Calculations on Zr-substituted rutile TiO2 (1 Zr_Ti per 8-f.u. cell) ((101)-oriented film, in-plane lattice constants fixed to those of IrO2, space group P-1) with HSE06 on r2SCAN+rVV10 geometries (remark: not checked against measurements; for one orientation of the dopants) yield a calculated band gap of 3.54 eV.
With hybrid DFT (HSE06), we obtain for the Co_Ga defect in InGaZnO4 [P2/m, no. 10] (Ga and Zn ordered in rows, charge 0, spin 2, about Cs symmetry, nucleus: Ga with 5 O at 1.88 to 2.10 Å, 3.08 Å from the atom with the most spin) (remark: the isotropic part lacks core polarization) an isotropic ⁶⁹Ga hyperfine coupling a of -7.93 MHz and an axial ⁶⁹Ga hyperfine coupling b (A∥ = a + 2b) of 0.46 MHz.